Simulation summary

| crystal | symmetry | functional | remark | average altermagnetic splitting ⟨ΔE⟩ from HSE06 [eV] |
|---|---|---|---|---|
| K3Cu3MnF12 | C2/c | a study of an altermagnet's splitting in HSE06 (with r²SCAN's k-mesh correction) | from a coarse k-mesh | 0.079 |
| AlV2S4 | I-4m2 | a test of r²SCAN's magnetic order (no splitting calculated) | - | 0.000 |